DFT results

Compound & Symmetry & Case & Functional & Remark & Result \\
\hline
surface reaction Al(CH$_3$CH(CH$_2$)CH$_3$)I2(ads) → AlI$_2$(ads) + CH$_3$CH(CH$_2$)CH$_3$(ads) on Al-terminated γ-TiAl(110) & - & - & harmonic transition-state theory on RPBE//rev-vdW-DF2 & only an estimate, as no saddle converged & log10 k$_f$(200 °C) in s⁻¹ 8.7; log10 k$_f$(300 °C) in s⁻¹ 9.3; log10 k$_f$(400 °C) in s⁻¹ 9.7; log10(k$_{rev}$/s⁻¹) at 300 °C, per site at unit coverages 8.7; common logarithm of the reaction probability per molecule striking the surface from the gas at 300 °C -2.1 \\
MoO$_2$(C$_2$H$_5$)Br* → MoO$_2$(C$_2$H$_4$)Br* + H* on Mo(110) & - & - & harmonic transition-state theory on RPBE//rev-vdW-DF2 & - & log10 k$_f$(200 °C) in s⁻¹ 5.1; log10 k$_f$(300 °C) in s⁻¹ 6.4; log10 k$_f$(400 °C) in s⁻¹ 7.3; log10(k$_{rev}$/s⁻¹) at 300 °C, per site at unit coverages 3.1 \\
cubic CaF$_2$ & - & interstitial Cu (Cu$_{\mathrm{i}}$) & r2SCAN & this charge state isn't settled & d$_{NN}$(Cu–F) at q = +2 1.98 Å; d$_{NN}$(Cu–F) at q = +1 2.28 Å \\
interstitial N$_2$ in amorphous Ga-Zn-O (Ga:Zn = 1:1) & - & void-adjacent site where it sits as molecular N$_2$ in charge state 0, neither N bonded to a metal, E$_F$ at the CBM, relative to N$_2$ gas & DD-PBE0 & a learned potential made the glass; not checked against measurements; without dispersion; one site in one model & formation energy in charge state 0 1.38 eV \\
second intermediate in the aqueous cleavage of the Si-O bond of Si-OH at a corner of the cage Si4O6, whose other corners bear H (a cluster model of SiO2) by H3PO4 & - & 3 further explicit waters, etchant at 1 mol/L, associative path; at this point: adduct & B3LYP-D4/C-PCM & - & silicon–oxygen separation along the bond to the leaving group 1.879 Å \\
wurtzite GaN & P6$_3$mc & N-site P (PN), ground-state configuration in each charge state & HSE06 & not checked against measurements & Fermi level above E$_V$ at which the stable charge state changes between +1 and 0, for a hydrostatic volume change of -1.5% 0.210 eV; Fermi level above E$_V$ at which the stable charge state changes between +1 and 0, for a hydrostatic volume change of +1.5% 0.210 eV; (+1/0) charge transition level above the VBM at -2% biaxial strain in the (001) plane 0.233 eV; (+1/0) charge transition level above the VBM at +2% biaxial strain in the (001) plane 0.073 eV; thermodynamic transition level (+1/0) relative to the valence band maximum, uniaxial stress along [100] giving -1% strain, energetically preferred orientation 0.224 eV; thermodynamic transition level (+1/0) relative to the valence band maximum, uniaxial stress along [100] giving +1% strain, energetically preferred orientation 0.208 eV \\
trigonal YOF & - & F-site Si (SiF) & HSE06 & this charge state isn't settled & d$_{NN}$(Si–O) at q = +5 1.70 Å; magnitude of the Si displacement from its lattice site for defect charge +5 2.02 Å; d$_{NN}$(Si–O) at q = +3 1.70 Å; magnitude of the Si displacement from its lattice site for defect charge +3 2.35 Å; d$_{NN}$(Si–O) at q = 0 1.81 Å; magnitude of the Si displacement from its lattice site for defect charge 0 1.74 Å \\
Si–Si bond rupture in aqueous medium with F⁻ as the etching species (silicon represented by the cluster SiH$_2$(SiH$_3$)–SiH$_3$) & - & 1 further explicit water, etchant at 1 mol/L, associative path & ωB97M-V/C-PCM//B3LYP-D4 & this method missed its lab check; with so few waters the separated reactants lie too high, so the etchant seems too reactive & Gibbs free energy change at 25 °C from the separated reactants to transition state 4 (H-transfer step) 45.9 kJ mol⁻¹; ΔG of the product complex vs. separated reactants (25 °C) -63.3 kJ mol⁻¹ \\
gaseous Cr(OH)2 & - & name: dihydroxochromium & ωB97M-V//ωB97X-D3(BJ) & not checked against measurements; spin-contaminated & vertical electron affinity (VEA) 0.49 eV \\
wurtzite AlN & P6$_3$mc & N-site Si (SiN), spin state with total moment 3 μB for defect charge +2 and 2 μB for defect charge +1 & HSE06 & the spin is unsure; such barriers missed their lab check, and real ones can be far lower & classical barrier to hole trapping by the defect in charge state +1, from configuration-coordinate curves 0.37 eV; Marcus barrier for valence-band hole capture by the +1 charge state 0.30 eV \\
gas-phase dissociative electron attachment e⁻ + AlH3(SMe2) → AlH3⁻ + Me2S & - & - & PBE0-D3(BJ)//ωB97X-D3(BJ) & not checked against measurements & minimum energy thermochemically required for the reaction at 0 K 0.48 eV \\
a-Al$_2$O$_3$ slab with 7.2 surface OH per nm² & - & full inhibitor layer of ethanol (bound by EtOH + OH* → C2H5O* + H2O), inhibitor coverage 5.4 nm⁻² (molecules), 1.11 nm² cell & optB88-vdW//r2SCAN+rVV10 & r2SCAN+rVV10 missed its lab check on layers' densities and losses; one patch of a glass that a learned potential made; the slab has a lower form & total reaction energy of the layer divided by its number of molecules -0.14 eV; adsorption reaction energy of the weakest-bound molecule in the layer (negative = exothermic) -0.01 eV \\